the gas-phase reaction TaCl4(NSi2H6) → TaCl4 + NSi2H6, NSi2H6: disilylamido | PBE0-D3(BJ) | Ta-N internuclear distance to the outgoing ligand in the undissociated reactant 1.910 angstrom | total Wiberg-Mayer bond index to the leaving ligand 1.20 | relaxed force constant of the breaking bond 374 N/m | Bader fragment charge of the leaving ligand before dissociation -0.37 e | electronic dissociation energy with fragments kept at their geometries in the reactant 486 kJ/mol